DFT results

Calculations on MnWB4 (Immm) with vdW-DF-C09 (remark: doubtful: it includes the strain energy of another functional's geometry) yield a mixing enthalpy with respect to P6/mmm MnB2 and P6/mmm WB2 of 1.364 meV per atom. With r2SCAN+rVV10, we obtain for WMn3B8 (Fmmm, orthorhombic) (remark: doubtful: the cell and its end members may not have kept one structure) a mixing enthalpy with respect to P6/mmm MnB2 and P6/mmm WB2 of -29.93 meV per atom.